Task: estimate the r2SCAN ΔSCF result for a Zn atom (neighbours O at 1.93, 1.94 and 1.99 Å; H at 1.72 Å; nearest metal Zn at 2.88 Å; 1.72 Å from the defect) at an O vacancy holding two H (charge 0; as two H on metals; the missing O was bonded to 2 In and 2 Zn; nearest metals Zn at 2.1 Å, In at 2.2 Å, Zn at 2.6 Å, In at 3.2 Å and Ga at 3.4 Å) in low-density amorphous structure of InGaZnO₄ at 5.24 grams per cubic centimetre (remark: not checked against measurements; a learned potential made the glass; includes a lasting rearrangement of the glass).
Answer: Zn 2p core-level binding energy shift relative to the Zn average in the defect-free film -0.12 eV

Q: What does HSE06 on r2SCAN geometries give for the coherent (111) twin boundary in zinc monoselenide (F4̄3m, #216) (a rotation twin, repeated every 36 Å) (remark: not checked against measurements; a shift away from the gap comes only from the repetition)?
A: The theoretical bandgap narrowing is -0.003 eV, the VBM shift relative to the perfect crystal is 0.003 eV and the conduction-band-edge shift with respect to the defect-free crystal, ΔE_CBM is 0.006 eV.

Task: estimate the r2SCAN meta-GGA result for a Ga atom (bonded to 4 O at 1.82 to 1.87 Å) (the 2nd highest in coupling of 3 such) in amorphous In-Ga-Zn oxide (In:Ga:Zn = 1:1:4) (defect-free, quenched sample 2) (remark: such values missed their lab check; a learned potential made the glass).
Answer: ⁷¹Ga quadrupolar coupling constant C_Q 16.1 MHz and asymmetry parameter η of the electric field gradient tensor 0.57

Q: What does HISS give for interstitial Hf in monoclinic HfO2 (P21/c) (net spin 1 μB at charge +3 and 0 μB at charge +2) (remark: this method missed its lab check)?
A: The (+3/+2) thermodynamic transition level above the valence band edge is 4.70 eV and the (+3/+2) thermodynamic transition level below the conduction band edge is 1.88 eV.